Computed values

Task: estimate the r2SCAN shifted to the HSE06 gap result for BaSrGe (space group Pnma).
Answer: refractive index at long wavelengths 3.87, electronic permittivity 15.0, refractive index at 589 nm 3.78, birefringence at long wavelengths 0.316, birefringence at 589 nm 0.854 and onset of direct absorption at 1 per μm 0.37 eV

Q: What does r2SCAN shifted to the HSE06 gap with spin–orbit coupling give for NaBiWMoO8 (space group I-4)?
A: The refractive index at long wavelengths is 2.23, the electronic permittivity is 4.98, the refractive index at 589 nm is 2.32, the birefringence at long wavelengths is 0.060, the birefringence at 589 nm is 0.072 and the Abbe number is 18.

Q: What does r2SCAN shifted to the HSE06 gap give for TmScO2Se (space group P21/m)?
A: The refractive index at long wavelengths is 2.29, the electronic permittivity is 5.22, the refractive index at 589 nm is 2.38, the birefringence at long wavelengths is 0.147, the birefringence at 589 nm is 0.181 and the Abbe number is 18.

Task: estimate the r2SCAN shifted to the HSE06 gap result for Na5ReN4 (space group Pmmn).
Answer: refractive index at long wavelengths 2.03, electronic permittivity 4.13, refractive index at 589 nm 2.13, birefringence at long wavelengths 0.078, birefringence at 589 nm 0.096 and Abbe number 13

Q: What does r2SCAN shifted to the HSE06 gap give for NdBi2O4Br (space group P4/mmm)?
A: The refractive index at long wavelengths is 2.28, the electronic permittivity is 5.21, the refractive index at 589 nm is 2.38, the birefringence at long wavelengths is 0.125, the birefringence at 589 nm is 0.139 and the onset of direct absorption at 1 per μm is 3.04 eV.

Q: What does r2SCAN+rVV10 shifted to the HSE06 gap give for PrBr2 (space group R3m)?
A: The refractive index at long wavelengths is 2.40, the electronic permittivity is 5.77, the refractive index at 589 nm is 2.66, the birefringence at long wavelengths is 0.484, the birefringence at 589 nm is 0.762 and the onset of direct absorption at 1 per μm is 1.55 eV.

Task: estimate the r2SCAN+U+rVV10 shifted to the HSE06 gap result for CoCrCl6 (space group C2).
Answer: refractive index at long wavelengths 2.08, electronic permittivity 4.34, refractive index at 589 nm 2.18, birefringence at long wavelengths 0.109, birefringence at 589 nm 0.136 and Abbe number 14

Task: estimate the r2SCAN shifted to the HSE06 gap result for CsHSeO3 (space group P-1).
Answer: refractive index at long wavelengths 1.69, electronic permittivity 2.85, refractive index at 589 nm 1.71, birefringence at long wavelengths 0.100, birefringence at 589 nm 0.109 and Abbe number 44

Q: What does r2SCAN shifted to the HSE06 gap give for FrY(CO3)2 (space group C2/c)?
A: The refractive index at long wavelengths is 1.69, the electronic permittivity is 2.86, the refractive index at 589 nm is 1.71, the birefringence at long wavelengths is 0.082, the birefringence at 589 nm is 0.086 and the Abbe number is 60.

Task: estimate the r2SCAN+rVV10 shifted to the HSE06 gap result for BaMgS2 (space group Pnma).
Answer: refractive index at long wavelengths 2.10, electronic permittivity 4.41, refractive index at 589 nm 2.17, birefringence at long wavelengths 0.026, birefringence at 589 nm 0.027 and Abbe number 21

Q: What does r2SCAN+rVV10 shifted to the HSE06 gap give for CsSrNbSe4 (space group P21/m)?
A: The refractive index at long wavelengths is 2.33, the electronic permittivity is 5.41, the refractive index at 589 nm is 2.55, the birefringence at long wavelengths is 0.071, the birefringence at 589 nm is 0.119 and the onset of direct absorption at 1 per μm is 2.76 eV.

Task: estimate the r2SCAN shifted to the HSE06 gap result for Sr2YCu3O6 (space group P4/mmm).
Answer: refractive index at long wavelengths 2.16, electronic permittivity 4.69, refractive index at 589 nm 2.28, birefringence at long wavelengths 0.305, birefringence at 589 nm 0.405 and Abbe number 12

Task: estimate the r2SCAN shifted to the HSE06 gap result for InSb3(PO4)6 (space group Pc).
Answer: refractive index at long wavelengths 1.66, electronic permittivity 2.76, refractive index at 589 nm 1.68, birefringence at long wavelengths 0.006, birefringence at 589 nm 0.007 and Abbe number 58

Task: estimate the r2SCAN shifted to the HSE06 gap result for Li2Mg3PuO6 (space group C2/m).
Answer: refractive index at long wavelengths 1.82, electronic permittivity 3.30, refractive index at 589 nm 1.84, birefringence at long wavelengths 0.072, birefringence at 589 nm 0.080 and Abbe number 45

Task: estimate the r2SCAN shifted to the HSE06 gap result for Pb2Cu3B4O11 (space group P2/c).
Answer: refractive index at long wavelengths 1.89, electronic permittivity 3.59, refractive index at 589 nm 1.93, birefringence at long wavelengths 0.096, birefringence at 589 nm 0.106 and Abbe number 31

Task: estimate the r2SCAN+rVV10 shifted to the HSE06 gap result for NaHAt (space group P-1).
Answer: refractive index at long wavelengths 1.83, electronic permittivity 3.34, refractive index at 589 nm 1.89, birefringence at long wavelengths 0.040, birefringence at 589 nm 0.046 and Abbe number 19

Task: estimate the r2SCAN shifted to the HSE06 gap result for ordered Sr0.5Ca0.5CO3 (space group C2/c).
Answer: refractive index at long wavelengths 1.63, electronic permittivity 2.66, refractive index at 589 nm 1.65, birefringence at long wavelengths 0.163, birefringence at 589 nm 0.170 and Abbe number 67

Task: estimate the r2SCAN shifted to the HSE06 gap result for Cm2Ta2O7Cl2 (space group C2/m).
Answer: refractive index at long wavelengths 2.11, electronic permittivity 4.44, refractive index at 589 nm 2.15, birefringence at long wavelengths 0.026, birefringence at 589 nm 0.033 and Abbe number 36

Q: What does r2SCAN+U+rVV10 shifted to the HSE06 gap give for Cd3MnCl8 (space group R-3m)?
A: The refractive index at long wavelengths is 1.84, the electronic permittivity is 3.38, the refractive index at 589 nm is 1.87, the birefringence at long wavelengths is 0.044, the birefringence at 589 nm is 0.048 and the Abbe number is 38.

Task: estimate the r2SCAN+U shifted to the HSE06 gap result for CaNi2(P2O7)2 (space group P1).
Answer: refractive index at long wavelengths 2.29, electronic permittivity 5.26, refractive index at 589 nm 1.58, birefringence at long wavelengths 1.130, birefringence at 589 nm 0.827 and onset of direct absorption at 1 per μm 1.12 eV

Task: estimate the r2SCAN+rVV10 shifted to the HSE06 gap result for C18H14N4S3 (space group C2/c).
Answer: refractive index at long wavelengths 2.02, electronic permittivity 4.09, refractive index at 589 nm 2.25, birefringence at long wavelengths 0.646, birefringence at 589 nm 0.964 and onset of direct absorption at 1 per μm 2.50 eV

Q: What does r2SCAN shifted to the HSE06 gap give for Na3Fe2Se4 (space group Pnma)?
A: The refractive index at long wavelengths is 2.36, the electronic permittivity is 5.58, the refractive index at 589 nm is 2.70, the birefringence at long wavelengths is 0.275, the birefringence at 589 nm is 0.495 and the onset of direct absorption at 1 per μm is 2.37 eV.

Q: What does r2SCAN shifted to the HSE06 gap give for AgAuF6 (space group P312)?
A: The refractive index at long wavelengths is 2.82, the electronic permittivity is 7.93, the refractive index at 589 nm is 2.60, the birefringence at long wavelengths is 0.454, the birefringence at 589 nm is 0.316 and the onset of direct absorption at 1 per μm is 1.54 eV.

Q: What does r2SCAN shifted to the HSE06 gap give for LuCoH3 (space group Cmcm)?
A: The refractive index at long wavelengths is 3.73, the electronic permittivity is 13.9, the refractive index at 589 nm is 5.06, the birefringence at long wavelengths is 0.609, the birefringence at 589 nm is 2.168 and the onset of direct absorption at 1 per μm is 1.02 eV.